According to DFT-r2SCAN, a free-standing 1.07 nm thick (001) film of TiSi₂ [Fddd, No. 70] (lattice parameters ordered a < b < c, thickness 5 atomic layers, top face covered with an ordered layer of adsorbed oxygen at 5.1 atoms/nm², [100] transport at 300 K) (remark: not checked against measurements) has a ballistic Landauer conductance per unit width at μ − EF = -0.2 eV of 5.94 G₀/nm, a ballistic Landauer conductance per unit width at μ − EF = -0.1 eV of 6.26 G₀/nm, a ballistic Landauer conductance per unit width at μ − EF = +0.1 eV of 6.60 G₀/nm and a ballistic Landauer conductance per unit width at μ − EF = +0.2 eV of 7.41 G₀/nm.